Calculated properties

PBEsol ΔSCF on r2SCAN+rVV10 geometries gives a Cl atom (bonded to Al of the surface) of the adsorbed product of the step MoCl5 → MoCl4* + Cl* on clean Al(111) surface (coverage 0.91 per nm²) (remark: its lab check passed, but had no case like this; the product may have lower forms) a core-level Cl 2p3/2 binding energy (from the Fermi level, calibrated to one measured line) of 198.09 eV.

PBEsol ΔSCF on r2SCAN+rVV10 geometries gives a Cl atom (in Cl3Si; bonded to Si; one of 3 alike) of reacted SiCl4 (split into Cl3Si (on Si) and Cl (on Si)) on pristine p(2×2)-reconstructed Si(100) with buckled dimers (coverage 0.85 per nm²) (remark: its lab check passed, but had no case like this; other products may be lower) a core-level Cl 2p3/2 binding energy (from the vacuum level of the adsorbate-free surface, calibrated to one measured line) of 204.73 eV.

PBEsol ΔSCF on r2SCAN+rVV10 geometries gives a Cl atom (in Cl3W; bonded to W, and to 3 Mo of the surface) of the adsorbed product of the step WCl4* → WCl3* + Cl* (earlier: WCl5 dissociates at its bond to Cl) on clean Mo(110) surface (coverage 0.89 per nm²) (remark: its lab check passed, but had no case like this; the product may have lower forms) a core-level Cl 2p3/2 binding energy (from the Fermi level, calibrated to one measured line) of 199.77 eV.

PBEsol ΔSCF on r2SCAN+rVV10 geometries gives a Cl atom (bonded to Zr, and to Cu of the surface; one of 4 alike) of intact adsorbed ZrCl4 on clean Cu(111) surface (coverage 1.14 per nm²) (remark: its lab check passed, but had no case like this) a core-level Cl 2p3/2 binding energy (from the Fermi level, calibrated to one measured line) of 198.46 eV.

r2SCAN ΔSCF on r2SCAN+rVV10 geometries gives a Cl atom (bonded to Si; Cl-Si 2.14 Å; one of 2 alike) of intact adsorbed SiHCl3 on am-InGaZnO4 with a surface OH concentration of 6.9 per nm² (coverage 0.86 per nm²) (remark: its lab check passed, but had no case like this; one small patch, and a learned potential made the glass; the surface is metastable, as it has a lower form; at best metastable, as a reacted form is lower; a bond of the surface opens) a core-level Cl 2p3/2 binding energy (from the vacuum level of the adsorbate-free surface, calibrated to one measured line) of 203.97 eV.

r2SCAN ΔSCF on r2SCAN+rVV10 geometries predicts that a Cl atom (in Cl3Hf; bonded to Hf; one of 2 alike) of the adsorbed product of the step HfCl4 → HfCl3* + Cl* on bare Ir(111) (coverage 0.98 per nm²) (remark: its lab check passed, but had no case like this; the product may have lower forms) has a core-level Cl 2p3/2 binding energy (from the Fermi level, calibrated to one measured line) of 198.15 eV.

r2SCAN ΔSCF on r2SCAN+rVV10 geometries predicts that a Cl atom (bonded to 3 Ru of the surface) of the adsorbed product of the step WCl5 → WCl4* + Cl* on clean Ru(0001) surface (coverage 0.99 per nm²) (remark: its lab check passed, but had no case like this; the product may have lower forms) has a core-level Cl 2p3/2 binding energy (from the Fermi level, calibrated to one measured line) of 198.84 eV.

PBEsol ΔSCF on r2SCAN+rVV10 geometries gives a Cl atom (in Cl3MoO; bonded to Mo, and to Ru of the surface) of reacted MoOCl4 (split into Cl3MoO (on Al and Ru) and Cl (on Al and Ru)) on clean RuAl(110) surface (coverage 1.00 per nm²) (remark: its lab check passed, but had no case like this; other products may be lower) a core-level Cl 2p3/2 binding energy (from the Fermi level, calibrated to one measured line) of 198.93 eV.

r2SCAN ΔSCF on r2SCAN+rVV10 geometries predicts that a Cl atom (in BCl2; bonded to B; Cl-B 1.75 Å) of reacted BCl3 (split into BCl2 (on O) and Cl (on Al)) on F-terminated amorphous Al2O3 (7.2 F nm⁻²) (coverage 0.90 per nm²) (remark: its lab check passed, but had no case like this; one small patch, and a learned potential made the glass; the surface is metastable, as it has a lower form; other products may be lower) has a core-level Cl 2p3/2 binding energy (from the vacuum level of the adsorbate-free surface, calibrated to one measured line) of 205.95 eV.

PBEsol ΔSCF on r2SCAN+rVV10 geometries predicts that a Cl atom (in Cl3Zr; bonded to Zr, and to Si of the surface; one of 2 alike) of reacted ZrCl4 (split into Cl3Zr (on Co and Si) and Cl (on Co and Si)) on CoSi2(111) (bare, Si-Co-Si termination) (coverage 0.91 per nm²) (remark: its lab check passed, but had no case like this; other products may be lower) has a core-level Cl 2p3/2 binding energy (from the Fermi level, calibrated to one measured line) of 198.81 eV.

r2SCAN ΔSCF on r2SCAN+rVV10 geometries predicts that a Cl atom (bonded to Ti; one of 2 alike) of gaseous dichlorobis(cyclopentadienyl)titanium (TiCp2Cl2) (isolated molecule) has a core-level Cl 2p3/2 binding energy (from the vacuum level, calibrated to one measured line) of 203.78 eV, a core-level Cl 2p3/2 binding-energy shift (relative to Cl bonded to H in gaseous HCl) of -3.61 eV, an initial-state part of the Cl 2p3/2 shift (relative to Cl bonded to H in gaseous HCl) of -1.71 eV and a final-state (screening) part of the Cl 2p3/2 shift (relative to Cl bonded to H in gaseous HCl) of -1.90 eV.

HSE06 ΔSCF on r2SCAN+rVV10 geometries predicts that a Cl atom (in AlCl2; bonded to Al) of the adsorbed product of the step O-H* + AlCl3 → O-AlCl2* + HCl on hydroxylated wurtzite ZnO(0001), with 5.6 bridging OH per nm² (coverage 0.92 per nm²) (remark: its lab check passed, but had no case like this; the slab has an unscreened polarization field; the slab's own field lowers the top's lines by roughly 0.2 eV against the substrate's; the product may have lower forms) has a core-level Cl 2p3/2 binding energy (from the vacuum level of the adsorbate-free surface, calibrated to one measured line) of 202.45 eV.

HSE06 ΔSCF on r2SCAN+rVV10 geometries gives a Cl atom (in C10H10ClHf; bonded to Hf, and to Hf of the surface) of the adsorbed product of the step O-H* + HfCp2Cl2 → O-Hf(C5H5)2Cl* + HCl on hydroxylated monoclinic HfO2(-111), with 2.3 terminal OH and 2.3 bridging OH per nm² (coverage 0.76 per nm²) (remark: its lab check passed, but had no case like this; the product may have lower forms) a core-level Cl 2p3/2 binding energy (from the vacuum level of the adsorbate-free surface, calibrated to one measured line) of 204.13 eV.

r2SCAN ΔSCF on r2SCAN+rVV10 geometries gives a Cl atom (bonded to 3 Rh of the surface) of the adsorbed product of the step TiCl4 → TiCl3* + Cl* on clean Rh(111) surface (coverage 1.01 per nm²) (remark: its lab check passed, but had no case like this; the product may have lower forms) a core-level Cl 2p3/2 binding energy (from the Fermi level, calibrated to one measured line) of 198.53 eV.

PBEsol ΔSCF on r2SCAN+rVV10 geometries gives a Cl atom (bonded to Ta; Cl-Ta 2.32 Å; one of 4 alike) of intact adsorbed TaCl5 on trimethylsilylated α-cristobalite SiO2(101) (2.4 OSiMe3/nm², 2.4 OH/nm²) (coverage 0.61 per nm²) (remark: its lab check passed, but had no case like this; one of several forms of this termination) a core-level Cl 2p3/2 binding energy (from the vacuum level of the adsorbate-free surface, calibrated to one measured line) of 203.89 eV.

PBEsol ΔSCF on r2SCAN+rVV10 geometries predicts that a Cl atom (bonded to Al; accepting an H bond from O; one of 3 alike) of intact adsorbed AlCl3 on hydroxylated (111) surface of MgO with a bridging OH coverage of 13.1 nm⁻² (coverage 1.09 per nm²) (remark: its lab check passed, but had no case like this) has a core-level Cl 2p3/2 binding energy (from the vacuum level of the adsorbate-free surface, calibrated to one measured line) of 200.63 eV.